Simulation summary

Q: What does HSE06 give for a neutral Sn vacancy defect (site 6 of 6) in ordered Sn0.6Ge0.4 [#5] (30-atom simulation cell)?
A: The average DOS within approximately ±0.4 eV of the Fermi level is 0.224 states/eV per atom.

Task: estimate the r2SCAN result for Sc2ZrPd3 [#123].
Answer: average DOS within approximately ±0.4 eV of the Fermi level 0.815 states/eV per atom